Calculations on La<sub>2</sub>CuNiO<sub>5</sub> in P4/mmm with r²SCAN yield a net spin moment of 0.0 μ_B/atom.

Calculations on Ce<sub>4</sub>Fe<sub>3</sub>B<sub>6</sub> in R-3m with r²SCAN yield a net spin moment of 0.0 μ_B/atom.

With r²SCAN, we obtain for YSeF in P4/nmm a net spin moment of 0.0 μ_B/atom.

With r²SCAN, we obtain for CsCl-type CoSi in Pm-3m a net spin moment of 0.5 μ_B/atom.

With r2SCAN+U+rVV10, we obtain for CsMnCl<sub>4</sub> in P4/mmm a net spin moment of 0.7 μ_B/atom.

Calculations on ThMnGeO in P4/nmm with r2SCAN+rVV10 yield a net spin moment of 0.0 μ_B/atom.

With r²SCAN, we obtain for YMnSi in P4/nmm a net spin moment of 0.0 μ_B/atom.

With r²SCAN, we obtain for LaMn<sub>2</sub>O<sub>6</sub> in P-31m a net spin moment of 0.6 μ_B/atom.